DFT results

methylated amorphous SiO2 with 2.8 × 10¹⁴ Si-CH3/cm² and 1.4 × 10¹⁴ OH/cm² (SiOCH model), (dimethylamino)dimethyl(octyl)silane adsorbed, 2.90 nm² cell / transition-state theory on ωB97M-V//r2SCAN+rVV10 (remark: not checked against measurements; one patch of a glass that a learned potential made; the slab may have a lower form) / k_B T² d ln k_des/dT for molecular desorption at 250 °C: 1.07 eV / log10 of the molecular desorption rate constant in s⁻¹ at 150 °C: 8.2 / log10 of the molecular desorption rate constant in s⁻¹ at 250 °C: 10.7 / log10 of the molecular desorption rate constant in s⁻¹ at 350 °C: 12.3
amorphous Si3N4 with 4.3 NH2 and 4.3 NH per nm², HfCl4 adsorbed on a full inhibitor layer of butyltrihydroxysilane (bound by Si(nBu)(OH)3 + NH2* → SiC4H11O3* + NH3; 3.4 per nm²), 1.16 nm² cell / transition-state theory on rev-vdW-DF2//r2SCAN+rVV10 (remark: not checked against measurements; it binds more strongly between the inhibitors; one patch of a glass that a learned potential made; rates may be too high at low temperature; the slab has a lower form; with estimated vibrations) / k_B T² d ln k_des/dT for molecular desorption at 250 °C: 0.72 eV / log10 of the molecular desorption rate constant in s⁻¹ at 150 °C: 10.2 / log10 of the molecular desorption rate constant in s⁻¹ at 250 °C: 11.9 / log10 of the molecular desorption rate constant in s⁻¹ at 350 °C: 13.0
amorphous HfO2 with 6.7 OH/nm², dimethylbis(methylcyclopentadienyl)hafnium adsorbed on a full inhibitor layer of aniline (bound by aniline + OH* → C6H6N* + H2O; 4.2 per nm²), less one molecule per cell,, 1.19 nm² cell / transition-state theory on optB88-vdW//r2SCAN+rVV10 (remark: not checked against measurements; one patch of a glass that a learned potential made; with estimated vibrations) / k_B T² d ln k_des/dT for molecular desorption at 250 °C: 0.93 eV / log10 of the molecular desorption rate constant in s⁻¹ at 150 °C: 7.2 / log10 of the molecular desorption rate constant in s⁻¹ at 250 °C: 9.4 / log10 of the molecular desorption rate constant in s⁻¹ at 350 °C: 10.8
clean (110) facet of W, NH3 adsorbed on a full inhibitor layer of acetic acid (bound by AcOH → C2H3O2* + ½ H2; 7.4 per nm²), 1.48 nm² cell / transition-state theory on r2SCAN+rVV10 (remark: this method missed its lab check on layers' densities and losses) / k_B T² d ln k_des/dT for molecular desorption at 250 °C: 0.09 eV / log10(A_des / s⁻¹) for molecular desorption at 250 °C: 13.4 / log10 of the molecular desorption rate constant in s⁻¹ at 150 °C: 12.3 / log10 of the molecular desorption rate constant in s⁻¹ at 250 °C: 12.5 / log10 of the molecular desorption rate constant in s⁻¹ at 350 °C: 12.7 / log10 of the molecular desorption rate constant in s⁻¹ at 450 °C: 12.7
clean (110) facet of Mo, MoCl5 adsorbed on a full inhibitor layer of (dimethylamino)trimethylsilane (bound by SiMe3(NMe2) → SiC5H14N* + ½ H2; 2.0 per nm²), 1.54 nm² cell / transition-state theory on optB88-vdW//r2SCAN+rVV10 (remark: not checked against measurements; the inhibitors move aside, over an unknown barrier; with estimated vibrations) / k_B T² d ln k_des/dT for molecular desorption at 400 °C: 3.00 eV / log10 of the molecular desorption rate constant in s⁻¹ at 250 °C: -10.9 / log10 of the molecular desorption rate constant in s⁻¹ at 400 °C: -4.4 / log10 of the molecular desorption rate constant in s⁻¹ at 550 °C: -0.4
amorphous Al2O3 with 7.2 OH/nm², (2,4-dimethylpentadienyl)(ethylcyclopentadienyl)ruthenium adsorbed, 1.11 nm² cell / transition-state theory on optB88-vdW//r2SCAN+rVV10 (remark: not checked against measurements; one patch of a glass that a learned potential made; the slab has a lower form) / k_B T² d ln k_des/dT for molecular desorption at 250 °C: 1.31 eV / log10 of the molecular desorption rate constant in s⁻¹ at 150 °C: 2.6 / log10 of the molecular desorption rate constant in s⁻¹ at 250 °C: 5.6 / log10 of the molecular desorption rate constant in s⁻¹ at 350 °C: 7.6 / log10 of the molecular desorption rate constant in s⁻¹ at 450 °C: 9.1
hydroxylated monoclinic ZrO2(-111), with 4.5 bridging OH per nm², 3-hexyne adsorbed, 1.33 nm² cell / transition-state theory on r2SCAN+rVV10 (remark: not checked against measurements) / k_B T² d ln k_des/dT for molecular desorption at 250 °C: 0.71 eV / log10(A_des / s⁻¹) for molecular desorption at 250 °C: 17.1 / log10 of the molecular desorption rate constant in s⁻¹ at 150 °C: 8.6 / log10 of the molecular desorption rate constant in s⁻¹ at 250 °C: 10.2 / log10 of the molecular desorption rate constant in s⁻¹ at 350 °C: 11.3 / log10 of the molecular desorption rate constant in s⁻¹ at 450 °C: 12.1
pristine (100) surface of TiN, WF6 adsorbed on a full inhibitor layer of aniline (bound by aniline → C6H6N* + ½ H2; 4.5 per nm²), 1.78 nm² cell / transition-state theory on optB88-vdW//r2SCAN+rVV10 (remark: not checked against measurements; with estimated vibrations) / k_B T² d ln k_des/dT for molecular desorption at 400 °C: 0.50 eV / log10 of the molecular desorption rate constant in s⁻¹ at 250 °C: 10.6 / log10 of the molecular desorption rate constant in s⁻¹ at 400 °C: 11.7 / log10 of the molecular desorption rate constant in s⁻¹ at 550 °C: 12.4
clean (0001) facet of Ru, (cyclopentadienyl)tris(dimethylamido)hafnium adsorbed on a full inhibitor layer of methanethiol (bound by MeSH → CH3S* + ½ H2; 6.3 per nm²), less one molecule per cell,, 1.57 nm² cell / transition-state theory on optB88-vdW//r2SCAN+rVV10 (remark: not checked against measurements; with estimated vibrations) / k_B T² d ln k_des/dT for molecular desorption at 250 °C: 0.77 eV / log10 of the molecular desorption rate constant in s⁻¹ at 150 °C: 9.9 / log10 of the molecular desorption rate constant in s⁻¹ at 250 °C: 11.7 / log10 of the molecular desorption rate constant in s⁻¹ at 350 °C: 12.9
amorphous TiO2 with 4.1 OH/nm², tricarbonyl(trimethylenemethane)ruthenium adsorbed on a full inhibitor layer of acetylacetone (enol) (bound by Hacac + OH* → C5H7O2* + H2O; 2.0 per nm²), less one molecule per cell,, 1.46 nm² cell / transition-state theory on ωB97M-V//r2SCAN+rVV10 (remark: not checked against measurements; one patch of a glass that a learned potential made; with estimated vibrations) / k_B T² d ln k_des/dT for molecular desorption at 250 °C: 0.74 eV / log10 of the molecular desorption rate constant in s⁻¹ at 150 °C: 8.7 / log10 of the molecular desorption rate constant in s⁻¹ at 250 °C: 10.4 / log10 of the molecular desorption rate constant in s⁻¹ at 350 °C: 11.6